| Compound | System | Method | Remark | Binding energy (positive if bound) relative to interstitial H 5.8 Å into the amorphous InGaZnO4, Fermi level at the VBM of amorphous InGaZnO4 [eV] | E_bind (> 0 if bound) relative to interstitial H 5.8 Å into amorphous InGaZnO4, E_F at mid-gap (a-InGaZnO4) [eV] | H binding energy relative to interstitial H 5.8 Å into a-InGaZnO4, positive if bound, E_F at the CBM of a-InGaZnO4 [eV] |
|---|---|---|---|---|---|---|
| copper substituting for gallium together with added hydrogen near the amorphous HfO2/amorphous InGaZnO4 interface | 3.1 angstroms inside the InGaZnO4 (amorphous) from interface 1 | r²SCAN | one site in one model; not checked against measurements | 0.02 | 0.18 | 0.52 |